DFT results

BEEF-vdW gives Ba2Ru2AsP (Imma) (remark: doubtful: it includes the strain energy of another functional's geometry) a ΔE_mix vs. P4/nmm BaRuP and P4/nmm BaRuAs of 2.805 meV atom⁻¹.